Calculated properties

- ScSbTe2I2 (C2/m): r2SCAN+D4 crystal density 5.03 g/cc, energy relative to competing phases 42 meV atom⁻¹
- ZnMg31O32 (P4/mmm, #123): r2SCAN crystal density 3.71 g/cc, energy relative to competing phases 3 meV atom⁻¹, E_coh 5.20 eV per atom
- KZn2Sb2 (I4/mmm): r2SCAN crystal density 4.95 g/cc, energy relative to competing phases 12 meV atom⁻¹, E_coh 2.11 eV per atom, N(E_F) 0.20 per eV per atom
- AlZr2N MAX phase: r2SCAN crystal density 5.65 g/cc, energy relative to competing phases 57 meV atom⁻¹, E_coh 6.14 eV per atom, N(E_F) 0.37 per eV per atom
- YSrLiH4F2 (I4mm, #107): r2SCAN crystal density 3.13 g/cc, energy relative to competing phases 214 meV atom⁻¹, E_coh 3.69 eV per atom
- Tc9Ni (P21/m): r2SCAN crystal density 11.29 g/cc, energy relative to competing phases 18 meV atom⁻¹, N(E_F) 0.84 per eV per atom
- zincblende beryllium sulfide: r2SCAN crystal density 2.35 g/cc, energy relative to competing phases -1225 meV atom⁻¹, E_coh 4.59 eV per atom; vs measured: density = 2.36 g/cm³ (cubic, 298 K), cohesive energy = 200 kcal/mol (four-coordinate structure)
- InTi2P (P63/mmc, #194): r2SCAN crystal density 5.53 g/cc, energy relative to competing phases 96 meV atom⁻¹, E_coh 4.59 eV per atom, N(E_F) 0.41 per eV per atom
- IrYN2 (R-3m, #166): r2SCAN crystal density 11.09 g/cc, energy relative to competing phases 190 meV atom⁻¹, E_coh 6.00 eV per atom
- Nb12Ta6Bi4O13 (P4mm, #99): r2SCAN crystal density 9.75 g/cc, energy relative to competing phases 96 meV atom⁻¹, E_coh 6.44 eV per atom, N(E_F) 0.36 per eV per atom
- ZnCd2HgSe4 (I-4, #82): r2SCAN+rVV10 crystal density 6.23 g/cc, energy relative to competing phases 13 meV atom⁻¹, E_coh 2.61 eV per atom
- perovskite manganese metastannate (Pnma, #62): r2SCAN+U crystal density 6.41 g/cc, energy relative to competing phases 28 meV atom⁻¹
- HgAg2SiTe4 (Pmn21, #31): r2SCAN crystal density 6.28 g/cc, energy relative to competing phases -5 meV atom⁻¹, E_coh 2.64 eV per atom
- LiCu2Al (Fm-3m): r2SCAN crystal density 5.39 g/cc, energy relative to competing phases -12 meV atom⁻¹, E_coh 3.45 eV per atom, N(E_F) 0.27 per eV per atom
- Pb2Ba (Pnma, #62): r2SCAN crystal density 7.87 g/cc, energy relative to competing phases 28 meV atom⁻¹, E_coh 3.18 eV per atom
- RhSbSe (P213, #198): r2SCAN+rVV10 crystal density 8.46 g/cc, energy relative to competing phases -133 meV atom⁻¹, E_coh 4.42 eV per atom; vs measured: density = 8.56 g/cm³ (pyrite type, 298 K, ordered, X-ray density)
- Ba4NiO5 (Immm): r2SCAN+U crystal density 6.20 g/cc, energy relative to competing phases 27 meV atom⁻¹
- TiTaN2 (P63/mmc): r2SCAN crystal density 10.60 g/cc, energy relative to competing phases 70 meV atom⁻¹, E_coh 7.11 eV per atom, N(E_F) 0.46 per eV per atom
- BeSiO3 (Aem2, #39): r2SCAN crystal density 2.70 g/cc, energy relative to competing phases 26 meV atom⁻¹, E_coh 6.39 eV per atom
- NbZrMnK5O5F6 (P-421m, #113): r2SCAN+rVV10 crystal density 3.63 g/cc, energy relative to competing phases 10 meV atom⁻¹, E_coh 5.20 eV per atom
- PdNi2CaO6 (Cmmm, #65): r2SCAN+U crystal density 5.72 g/cc, energy relative to competing phases 141 meV atom⁻¹, N(E_F) 0.31 per eV per atom
- dihafnium nitride (Hf2N) (Pnnm, #58), NM calculation: r2SCAN crystal density 13.41 g/cc, E_coh 7.19 eV per atom, N(E_F) 0.375 per eV per atom
- Cs4Te3S3 (P1, #1): r2SCAN+rVV10 crystal density 4.42 g/cc, energy relative to competing phases 15 meV atom⁻¹, E_coh 2.98 eV per atom
- NaKSb2Se4 (P2/c, #13): r2SCAN+rVV10 crystal density 4.41 g/cc, energy relative to competing phases 7 meV atom⁻¹, E_coh 3.08 eV per atom
- AuBi2TlTe4 (R-3m, #166): r2SCAN+rVV10 crystal density 8.82 g/cc, energy relative to competing phases 67 meV atom⁻¹, E_coh 2.86 eV per atom
- SrAlGeO6B (P-3, #147): r2SCAN crystal density 4.26 g/cc, energy relative to competing phases 40 meV atom⁻¹, E_coh 5.98 eV per atom
- MoRe4B3 (Cmcm): r2SCAN crystal density 16.07 g/cc, energy relative to competing phases 82 meV atom⁻¹, E_coh 7.05 eV per atom, N(E_F) 0.48 per eV per atom
- PdNi7 (Fm-3m, #225): r2SCAN crystal density 9.60 g/cc, energy relative to competing phases 41 meV atom⁻¹, E_coh 4.55 eV per atom, N(E_F) 1.27 per eV per atom
- V2TiCrCa4O12 (P-1, #2): r2SCAN+U crystal density 4.25 g/cc, energy relative to competing phases 25 meV atom⁻¹
- Mo2TiTe6 (Cm, #8): r2SCAN+rVV10 crystal density 7.12 g/cc, energy relative to competing phases 96 meV atom⁻¹, E_coh 3.90 eV per atom, N(E_F) 0.54 per eV per atom
- Ga3Tb (P63/mmc, #194): r2SCAN crystal density 7.98 g/cc, energy relative to competing phases -4 meV atom⁻¹, N(E_F) 0.24 per eV per atom
- CoNi2Ga2Ge (P212121): r2SCAN crystal density 8.82 g/cc, energy relative to competing phases 44 meV atom⁻¹, E_coh 4.20 eV per atom, N(E_F) 0.31 per eV per atom